First-principles data

Task: estimate the RPA+rSE@PBEsol//r2SCAN+rVV10 result for EtOH adsorbed on bare α-quartz SiO2(0001), closed by siloxane bridges (coverage 0.70 per nm², intact) (remark: not checked against measurements).
Answer: ΔE_ads (negative means binding) -0.27 eV

Q: What does HSE06-D3//r2SCAN+rVV10 give for acetic acid adsorbed on amorphous HfO2 with 6.7 OH per nm² (coverage 0.84 per nm², intact) (remark: not checked against measurements; one small patch, and a learned potential made the glass)?
A: The ΔE_ads (negative means binding) is -1.31 eV.

Task: estimate the r2SCAN+rVV10 result for octafluorocyclobutane adsorbed on Si(111), with one H on each top Si atom (coverage 0.87 per nm², intact) (remark: not checked against measurements).
Answer: ΔE_ads (negative means binding) -0.23 eV

Task: estimate the r2SCAN+rVV10//rev-vdW-DF2 result for TaCl5 adsorbed on N-terminated ε-TaN(10-11) (remark: the same calculation in rev-vdW-DF2 missed its lab check).
Answer: binding energy to the surface (negative if bound) -4.55 eV and ΔE_f (vs. Ta(s), HCl(g), H2(g)) -8.72 eV

Q: What does r2SCAN+rVV10 give for OH on unpassivated, bare Mo(110) (coverage 0.89 per nm², intact) (remark: this method missed its lab check)?
A: The ΔE_ads (negative means binding) is -4.50 eV.

Q: What does rev-vdW-DF2//r2SCAN+rVV10 give for adsorbed HfCl4 on an isolated S-deficient MoS2 monolayer, one out of every 16 upper-face S atoms being absent (coverage 0.72 per nm², intact) (remark: not checked against measurements)?
A: The ΔE_ads (negative means binding) is -0.48 eV.

Q: What does vdW-DF2 give for SiH3 on unpassivated, bare Ir(111) (coverage 0.98 per nm², intact) (remark: the same calculation in r2SCAN+rVV10 missed its lab check; at best metastable, as a reacted form is lower in r2SCAN+rVV10)?
A: The ΔE_ads (negative means binding) is -2.35 eV.

Task: estimate the r2SCAN+rVV10 result for EtCOOH adsorbed on bare Cu(111) (coverage 1.14 per nm², intact) (remark: this method missed its lab check).
Answer: ΔE_ads (negative means binding) -0.72 eV

Q: What does rev-vdW-DF2//r2SCAN+rVV10 give for RuO4 adsorbed on amorphous Al2O3 with 7.2 F per nm² (coverage 0.90 per nm², intact) (remark: not checked against measurements; one small patch, and a learned potential made the glass; the surface is metastable, as it has a lower form)?
A: The ΔE_ads (negative means binding) is -0.75 eV.

Q: What does rev-vdW-DF2 give for 2,2,6,6-tetramethyl-3,5-heptanedione (enol) adsorbed on Ru(0001), with a full layer of H in fcc hollows (coverage 0.63 per nm², intact) (remark: not checked against measurements)?
A: The ΔE_ads (negative means binding) is -0.66 eV.

Q: What does RPBE-D3//r2SCAN+rVV10 give for AlEt3 adsorbed on hydroxylated hexagonal La2O3(0001), with 10.0 OH per nm² (coverage 0.83 per nm², intact) (remark: not checked against measurements; one of several forms of this termination; counts from the monomer, though the vapour can be largely dimers; the surface is metastable, as it has a lower form)?
A: The ΔE_ads (negative means binding) is -2.26 eV.

Q: What does vdW-DF2 give for octafluorocyclobutane adsorbed on TiN(111), with a full layer of NH in the places of the next N (coverage 1.08 per nm², intact) (remark: not checked against measurements; an idealized termination)?
A: The ΔE_ads (negative means binding) is -0.35 eV.

Task: estimate the r2SCAN+rVV10//rev-vdW-DF2 result for CH3 adsorbed on Al/Ni-terminated NiAl(110) precovered with 2.4 (Cp) per nm² (1.64 nm² cell) (remark: the same calculation in rev-vdW-DF2 missed its lab check on clean surfaces; the search may have missed a lower arrangement of the layer).
Answer: binding energy to the surface (negative if bound) -1.52 eV